Simulation summary

LAK on r²SCAN geometries run on amorphous oxide with a metal composition of In:Ga:Zn = 3:2:1, In atom (bonded to 5 O at 2.11 to 2.21 Å), no defects, quench #6 (remark: such values missed their lab check, which had only other elements; a learned potential made the glass; the sign means little, as η is near 1) finished: ¹¹⁵In NQCC (C_Q) = -143 MHz
r²SCAN with semicore states run on amorphous In-Ga-O with In:Ga = 2:1, In atom (bonded to 6 O at 2.13 to 2.32 Å), no defects, quench #6 (remark: such values missed their lab check, which had only other elements; a learned potential made the glass) finished: ¹¹⁵In NQCC (C_Q) = -180 MHz
LAK on r²SCAN geometries run on amorphous In-Zn-O with In:Zn = 2:1, In atom (bonded to 5 O; 3.51 Å from the defect) at interstitial H (charge +1; as a hydroxyl; nearest metals In at 2.7 Å, In at 2.8 Å, Zn at 2.8 Å, In at 2.9 Å and In at 3.1 Å) (remark: such values missed their lab check, which had only other elements; a learned potential made the glass) finished: ¹¹⁵In NQCC (C_Q) = -119 MHz
HSE06 on r²SCAN geometries run on amorphous In-Zn-O with In:Zn = 1:5, In atom (bonded to 6 O; 3.47 Å from the defect) at an O vacancy holding one H (charge -1; as H on metal; the missing O was bonded to 1 In and 3 Zn; nearest metals Zn at 1.7 Å, Zn at 1.9 Å, In at 2.1 Å, Zn at 2.6 Å and Zn at 2.9 Å) (remark: such values missed their lab check, which had only other elements; a learned potential made the glass; it may ionize in a larger cell; metals trap two of the electrons, and in HSE06 such forms are almost never as stable as charge +1) finished: ¹¹⁵In NQCC (C_Q) = 222 MHz
HSE06 on r²SCAN geometries run on amorphous In-Zn-O with In:Zn = 5:1, In atom (bonded to 6 O; 2.57 Å from the defect) at interstitial H (charge -1; as a hydroxyl; nearest metals In at 2.5 Å, In at 2.6 Å, In at 2.6 Å, In at 2.8 Å and In at 2.9 Å) (remark: such values missed their lab check, which had only other elements; a learned potential made the glass; it may ionize in a larger cell; metals trap two of the electrons, and in HSE06 such forms are almost never as stable as charge +1) finished: ¹¹⁵In NQCC (C_Q) = 251 MHz
LAK on r²SCAN geometries run on amorphous In-Ga-O with In:Ga = 1:1, In atom (bonded to 5 O at 2.07 to 2.18 Å), no defects, quench #8 (remark: such values missed their lab check, which had only other elements; a learned potential made the glass) finished: ¹¹⁵In NQCC (C_Q) = 135 MHz
LAK on r²SCAN geometries run on amorphous oxide with a metal composition of In:Ga:Zn = 5:1:6, In atom (bonded to 6 O at 2.05 to 2.40 Å), no defects, quench #6 (remark: such values missed their lab check, which had only other elements; a learned potential made the glass) finished: ¹¹⁵In NQCC (C_Q) = -328 MHz
LAK on r²SCAN geometries run on amorphous oxide with a metal composition of In:Ga:Zn = 1:3:6, In atom (bonded to 5 O; 2.91 Å from the defect) at interstitial H (charge +1; as a hydroxyl; nearest metals Zn at 2.3 Å, Zn at 2.4 Å, Zn at 2.8 Å, Zn at 2.9 Å and In at 2.9 Å) (remark: such values missed their lab check, which had only other elements; a learned potential made the glass) finished: ¹¹⁵In NQCC (C_Q) = 115 MHz
DFT (r2SCAN) run on amorphous oxide with a metal composition of In:Ga:Zn = 4:1:1, In atom (bonded to 6 O; 3.99 Å from the defect) at an O vacancy holding one H (charge -1; as H on metal; the missing O was bonded to 1 In and 2 Ga; nearest metals Ga at 1.6 Å, In at 1.7 Å, Ga at 2.1 Å, In at 3.5 Å and In at 3.6 Å) (remark: such values missed their lab check, which had only other elements; a learned potential made the glass; it may ionize in a larger cell; metals trap two of the electrons, and in HSE06 such forms are almost never as stable as charge +1; the sign means little, as η is near 1) finished: ¹¹⁵In NQCC (C_Q) = -205 MHz, asymmetry parameter η of the electric field gradient tensor = 0.90
HSE06 on r²SCAN geometries run on amorphous oxide with a metal composition of In:Ga:Zn = 2:1:3, In atom (bonded to 6 O; 3.91 Å from the defect) at an O vacancy holding one H (charge +1; as H on metal; the missing O was bonded to 2 In, 1 Ga and 1 Zn; nearest metals Ga at 1.7 Å, In at 2.2 Å, In at 2.5 Å, Zn at 2.5 Å and Ga at 3.2 Å) (remark: such values missed their lab check, which had only other elements; a learned potential made the glass; the sign means little, as η is near 1) finished: ¹¹⁵In NQCC (C_Q) = -162 MHz
LAK on r²SCAN geometries run on amorphous In-Zn-O with In:Zn = 1:3, In atom (bonded to 6 O; 3.99 Å from the defect) at interstitial H (charge -1; as H on metal; nearest metals Zn at 1.6 Å, Zn at 1.7 Å, Zn at 2.7 Å, In at 2.9 Å and Zn at 3.2 Å) (remark: such values missed their lab check, which had only other elements; a learned potential made the glass; usually not the lowest form at this charge; includes a lasting rearrangement of the glass) finished: ¹¹⁵In NQCC (C_Q) = -201 MHz
HSE06 on r²SCAN geometries run on amorphous In-Ga oxide (In:Ga = 3:1), In atom (bonded to 6 O; to 7 O without the defect; 3.25 Å from the defect) at an O vacancy with one H 3.7 Å away (charge -1; as H on metal; the missing O was bonded to 2 In and 1 Ga; the metals nearest to the vacant site are In at 2.0 Å, In at 2.0 Å, In at 3.4 Å, In at 3.4 Å and In at 3.5 Å) (remark: such values missed their lab check, which had only other elements; a learned potential made the glass; metals trap two of the electrons, and in HSE06 such forms are almost never as stable as charge +1) finished: ¹¹⁵In NQCC (C_Q) = 166 MHz
LAK on r²SCAN geometries run on In₂O₃ in the amorphous phase, In atom (with a share of the trapped electrons; neighbours O at 2.12, 2.13, 2.19 and 2.38 Å; nearest metal In at 2.77 Å; 4.03 Å from the defect) at interstitial H (charge -1; as a hydroxyl; nearest metals In at 2.7 Å, In at 2.8 Å, In at 2.9 Å, In at 3.2 Å and In at 3.7 Å) (remark: such values missed their lab check, which had only other elements; a learned potential made the glass; metals trap two of the electrons, and in HSE06 such forms are almost never as stable as charge +1) finished: ¹¹⁵In NQCC (C_Q) = -318 MHz, asymmetry parameter η of the electric field gradient tensor = 0.18
LAK on r²SCAN geometries run on amorphous oxide with a metal composition of In:Ga:Zn = 3:1:1, In atom (bonded to 6 O; 3.58 Å from the defect) at interstitial H (charge +1; as a hydroxyl; nearest metals Zn at 2.3 Å, Zn at 2.5 Å, In at 2.6 Å, In at 2.8 Å and In at 2.8 Å) (remark: such values missed their lab check, which had only other elements; a learned potential made the glass; includes a lasting rearrangement of the glass) finished: ¹¹⁵In NQCC (C_Q) = -154 MHz
LAK on r²SCAN geometries run on amorphous oxide with a metal composition of In:Ga:Zn = 10:1:1, In atom (bonded to 5 O and 1 H; to 6 O without the defect; 2.20 Å from the defect) at an O vacancy holding one H (charge +1; as H on metal; the missing O was bonded to 1 In, 1 Ga and 1 Zn; nearest metals Ga at 1.8 Å, Zn at 2.0 Å, In at 2.2 Å, In at 3.3 Å and In at 3.7 Å) (remark: such values missed their lab check, which had only other elements; a learned potential made the glass; the structure isn't a minimum in HSE06) finished: ¹¹⁵In NQCC (C_Q) = 211 MHz
DFT (r2SCAN) run on amorphous oxide with a metal composition of In:Ga:Zn = 1:4:1, In atom (bonded to 5 O; 3.58 Å from the defect) at an O vacancy (charge 0; the missing O was bonded to 3 Ga; nearest metals Ga at 1.4 Å, Ga at 1.7 Å, Ga at 2.4 Å, Ga at 3.5 Å and In at 3.6 Å) (remark: such values missed their lab check, which had only other elements; a learned potential made the glass) finished: ¹¹⁵In NQCC (C_Q) = 286 MHz, asymmetry parameter η of the electric field gradient tensor = 0.45